Q: What does HISS give for a two-dimensional (2D) nanosheet of HgSnSe$_{2}$ (remark: doubtful)?
A: The ionisation energy is 5.3 eV.

Q: What does rev-vdW-DF2 give for a two-dimensional (2D) nanosheet of HfSSe (2L, parallel, top-layer Se over bottom-layer Hf) (remark: doubtful)?
A: The ionisation energy is 5.9 eV.

Task: estimate the r2SCAN+D4 result for a two-dimensional (2D) nanosheet of lutetium oxybromide (2L, parallel, top-layer Br over bottom-layer Lu).
Answer: ionisation energy 7.4 eV

Q: What does LAK give for a two-dimensional (2D) nanosheet of chromium sulfide chloride (bilayer, 180° twist, Cl on top of Cl) (remark: doubtful)?
A: The ionisation energy is 7.2 eV.

Q: What does HSE06+D3 give for a two-dimensional (2D) nanosheet of nickel dioxide (double layer, interlayer rotation 180°, O at the Ni top site)?
A: The ionisation energy is 9.7 eV.

Q: What does r²SCAN give for a two-dimensional (2D) nanosheet of VSe$_{2}$H?
A: The ionisation energy is 6.1 eV.

Task: estimate the HSE06+D3 result for a two-dimensional (2D) nanosheet of Po$_{2}$Bi$_{2}$S (2L, parallel, top-layer Po over bottom-layer S).
Answer: ionisation energy 5.1 eV

Task: estimate the r2SCAN+D3(BJ) result for a sheet of NbS2H (two layers, parallel, S over S).
Answer: ionisation energy 6.7 eV

Task: estimate the HSE06+D3 result for a two-dimensional (2D) nanosheet of ZnPbSeTe (2L, parallel, top-layer Se over bottom-layer Zn) (remark: doubtful).
Answer: ionisation energy 5.7 eV

Q: What does TPSS give for a two-dimensional (2D) nanosheet of PbAt$_{2}$ (two stacked monolayers, same orientation, astatine above deeper-lying astatine)?
A: The ionisation energy is 5.8 eV.

Q: What does LDA give for a sheet of InGaSe2 (remark: doubtful)?
A: The ionisation energy is 6.0 eV.

Task: estimate the HSE06+D3 result for a two-dimensional (2D) nanosheet of SrH$_{2}$S$_{2}$ (2L, parallel, top-layer H over bottom-layer S).
Answer: ionisation energy 6.0 eV

Task: estimate the r2SCAN+D3(BJ) result for a two-dimensional (2D) nanosheet of cadmium(II) bromide (bilayer, parallel stacking, Br over Br).
Answer: ionisation energy 7.6 eV

Task: estimate the rVV10 result for a two-dimensional (2D) nanosheet of silicon disulfide (two stacked monolayers, same orientation, sulfur above deeper-lying sulfur).
Answer: ionisation energy 6.6 eV

Q: What does HISS give for a two-dimensional (2D) nanosheet of boron monoselenide (bilayer, one layer rotated by 180°, Se at the hollow site)?
A: The ionisation energy is 6.4 eV.

Task: estimate the r²SCAN result for a two-dimensional (2D) nanosheet of SnMgSi$_{2}$O$_{6}$ (remark: doubtful).
Answer: ionisation energy 4.8 eV

Task: estimate the HSE12s result for a two-dimensional (2D) nanosheet of zinc metastannate (2L, parallel, top-layer O over bottom-layer Zn) (remark: doubtful).
Answer: ionisation energy 6.2 eV

Task: estimate the rev-vdW-DF2 result for a two-dimensional (2D) nanosheet of gallium(II) selenide (bilayer, parallel stacking, Se over Se).
Answer: ionisation energy 5.8 eV

Task: estimate the HSE06+D3 result for a sheet of Sc2Se3 (two layers, parallel, Se over Se).
Answer: ionisation energy 7.0 eV

Task: estimate the r2SCAN-L result for a two-dimensional (2D) nanosheet of GaInSSe$_{2}$ (remark: doubtful).
Answer: ionisation energy 4.8 eV

Task: estimate the LDA result for a sheet of SnAt2 (two layers, parallel, At over At).
Answer: ionisation energy 5.4 eV

Q: What does HISS give for a two-dimensional (2D) nanosheet of germanium phosphide (two stacked monolayers, same orientation, phosphorus above deeper-lying phosphorus)?
A: The ionisation energy is 6.0 eV.

Task: estimate the rVV10 result for a two-dimensional (2D) nanosheet of silicon phosphide (bilayer, parallel stacking, P over P).
Answer: ionisation energy 5.8 eV

Task: estimate the r2SCAN+D3(BJ) result for a two-dimensional (2D) nanosheet of Sb$_{2}$S$_{2}$Te (2L, parallel, top-layer S over bottom-layer Sb).
Answer: ionisation energy 5.9 eV

Task: estimate the r2SCAN+D3(BJ) result for a two-dimensional (2D) nanosheet of Po$_{3}$Bi$_{2}$ (bilayer, parallel stacking, Po over Po).
Answer: ionisation energy 4.8 eV

Task: estimate the BEEF-vdW result for a two-dimensional (2D) nanosheet of GaTeSiAs (double layer, interlayer rotation 180°, Te at the As top site) (remark: doubtful).
Answer: ionisation energy 5.6 eV